Calculated properties

compound, system, functional, remark, result
"surface-bound SiHN(CH3)2 on IrSi (011) in the b < a < c axis setting, Si-terminated", -, rev-vdW-DF2, -, minimum adsorbate–surface N–Si distance 1.95 Å; minimum adsorbate–surface Si–Ir distance 2.33 Å; shortest Si-Si bond length at the adsorbate/surface interface 2.81 Å; length of the C–N bond in the adsorbed state 1.49 Å; length of the N–Si bond in the adsorbed state 1.93 Å; length of the Si–H bond in the adsorbed state 1.50 Å
"1,2,4-triazole adsorbed on dried amorphous SiO2, with strained, exposed Si and 1.4 free OH per nm²", molecularly adsorbed at 0.69 per nm², r2SCAN+rVV10, "one small patch, and a learned potential made the glass; the surface is metastable, as it has a lower form", shortest N-Si bond length between adsorbate and surface 1.88 Å; largest Δr(C–N) upon adsorption -0.019 Å; maximum change in N–N bond length upon adsorption 0.007 Å; largest Δr(C–H) upon adsorption -0.001 Å
SiH2N(CH3)2 adsorbed on the Si-terminated NbSi2(10-12) surface, -, rev-vdW-DF2, -, minimum adsorbate–surface N–Si distance 1.92 Å; shortest Si-Si bond length at the adsorbate/surface interface 2.64 Å; minimum adsorbate–surface Si–Nb distance 2.65 Å; maximum C-N bond length within the adsorbate 1.49 Å; length of the N–Si bond in the adsorbed state 1.94 Å; length of the Si–H bond in the adsorbed state 1.50 Å
"NH3 on an initially clean (111) surface of CoSi2, topmost layers Si-Co-Si", molecularly adsorbed at 0.91 per nm², vdW-DF2, -, shortest N-Si bond length between adsorbate and surface 2.07 Å
SiCl2N(CH3)2 adsorbed on Si-terminated tetragonal MoSi2(112), -, rev-vdW-DF2, -, minimum adsorbate–surface N–Si distance 1.94 Å; minimum adsorbate–surface Si–Mo distance 2.50 Å; shortest Si-Si bond length at the adsorbate/surface interface 2.64 Å; length of the C–N bond in the adsorbed state 1.49 Å; length of the N–Si bond in the adsorbed state 1.92 Å; maximum Si-Cl bond length within the adsorbate 2.13 Å
atomic N adsorbed on Si-terminated C49-TiSi2(021) (axes a < c < b), -, rev-vdW-DF2, -, minimum adsorbate–surface N–Si distance 1.73 Å; minimum adsorbate–surface N–Ti distance 2.24 Å
"SiH3(NMe2) adsorbed on bare Si0.5Ge0.5(100), with buckled dimers (p(2×2))", molecularly adsorbed at 0.82 per nm², r2SCAN+rVV10, "one random arrangement of the alloy; at best metastable, as a reacted form is lower in r2SCAN+rVV10", shortest N-Si bond length between adsorbate and surface 1.96 Å; largest Δr(Si–N) upon adsorption 0.134 Å; largest Δr(C–N) upon adsorption 0.041 Å; largest Δr(Si–H) upon adsorption -0.015 Å
SiI2OCH(CH2N(CH3)2)(CH3) at the Si-terminated NiSi2 (111) surface, -, rev-vdW-DF2, -, minimum adsorbate–surface N–Si distance 2.17 Å; shortest Si-Si bond length at the adsorbate/surface interface 2.38 Å; carbon–carbon bond length in the adsorbate 1.52 Å; maximum C-N bond length within the adsorbate 1.50 Å; length of the C–O bond in the adsorbed state 1.44 Å; length of the O–Si bond in the adsorbed state 1.66 Å
SiHN(CH3)2 adsorbed on Ni/Si-terminated NiSi(010) (axes b < a < c), -, rev-vdW-DF2, -, minimum adsorbate–surface N–Si distance 1.94 Å; minimum adsorbate–surface Si–Ni distance 2.26 Å; shortest Si-Si bond length at the adsorbate/surface interface 2.37 Å; maximum C-N bond length within the adsorbate 1.49 Å; length of the N–Si bond in the adsorbed state 1.94 Å; length of the Si–H bond in the adsorbed state 1.51 Å
CH3NH adsorbed on the Si-terminated Mo3Si(110) surface, -, rev-vdW-DF2, -, minimum adsorbate–surface N–Si distance 1.83 Å; minimum adsorbate–surface N–Mo distance 2.31 Å; length of the C–H bond in the adsorbed state 1.10 Å; length of the C–N bond in the adsorbed state 1.48 Å; length of the N–H bond in the adsorbed state 1.03 Å
adsorbed CH3NH on Si-terminated tetragonal WSi2(112), -, rev-vdW-DF2, -, minimum adsorbate–surface N–Si distance 1.72 Å; length of the C–H bond in the adsorbed state 1.10 Å; length of the C–N bond in the adsorbed state 1.46 Å; length of the N–H bond in the adsorbed state 1.02 Å
"SiCl2N(CH3)2* on the Si-terminated RhSi(011) surface (MnP structure type, axes b < a < c)", -, rev-vdW-DF2, -, minimum adsorbate–surface N–Si distance 1.95 Å; minimum adsorbate–surface Si–Rh distance 2.29 Å; shortest Si-Si bond length at the adsorbate/surface interface 2.76 Å; length of the C–N bond in the adsorbed state 1.49 Å; length of the N–Si bond in the adsorbed state 1.91 Å; maximum Si-Cl bond length within the adsorbate 2.11 Å
"trisilylamine adsorbed on bare Si(100), with buckled dimers (p(2×2))", molecularly adsorbed at 0.85 per nm², r2SCAN+rVV10, "at best metastable, as a reacted form is lower in r2SCAN+rVV10", shortest N-Si bond length between adsorbate and surface 1.96 Å; largest Δr(Si–N) upon adsorption 0.130 Å; largest Δr(Si–H) upon adsorption -0.016 Å
"NH/δ-Ni2Si(100) (Ni-terminated, axes b < a < c)", -, rev-vdW-DF2, -, minimum adsorbate–surface N–Si distance 1.75 Å; minimum adsorbate–surface N–Ni distance 1.90 Å; length of the N–H bond in the adsorbed state 1.02 Å
SiF2N(CH3)2 on Co/Si-terminated CoSi(100), -, rev-vdW-DF2, -, minimum adsorbate–surface N–Si distance 1.98 Å; minimum adsorbate–surface Si–Co distance 2.16 Å; shortest Si-Si bond length at the adsorbate/surface interface 2.76 Å; length of the C–N bond in the adsorbed state 1.49 Å; length of the N–Si bond in the adsorbed state 1.90 Å; length of the Si–F bond in the adsorbed state 1.62 Å
SiClN(CH3)2 adsorbed on the Si-terminated TaSi2(10-12) surface, -, rev-vdW-DF2, -, minimum adsorbate–surface N–Si distance 1.94 Å; shortest Si-Si bond length at the adsorbate/surface interface 2.49 Å; minimum adsorbate–surface Si–Ta distance 2.61 Å; length of the C–N bond in the adsorbed state 1.48 Å; length of the N–Si bond in the adsorbed state 1.92 Å; length of the Si–Cl bond in the adsorbed state 2.13 Å